Simulation summary

Q: What does PBEsol give for CaCu2Al (Pna2_1)?
A: The shear modulus is 39 GPa and the Young's modulus (Y) is 101 GPa.